First-principles data

With r2SCAN, we obtain for a Zn atom (bonded to 3 O; to 4 O without the defect; 3.23 Å from the defect) at an O vacancy holding one H (charge +1; as H on metal; the missing O was bonded to 2 In and 1 Ga; nearest metals In at 2.0 Å, In at 2.2 Å, Ga at 2.9 Å, Ga at 3.1 Å and Zn at 3.2 Å) in amorphous InGaZnO4 with a low mass density of 5.53 g cm⁻³ (remark: not checked against measurements; a learned potential made the glass; without the cell's charged background, about 0.2 eV higher per unit of positive charge; with the core hole its sign may differ) an initial-state Zn 1s binding-energy shift (relative to its element's mean in the defect-free film) of 0.73 eV and an initial-state Zn 1s binding-energy shift (relative to the same atom without the defect) of 0.19 eV. Calculations on N2 on bare low-quartz SiO2(0001) with siloxane bridges (coverage 0.70 per nm², intact) with rev-vdW-DF2//r²SCAN+rVV10 (remark: not checked against measurements) yield an adsorption energy (negative if bound) of -0.11 eV.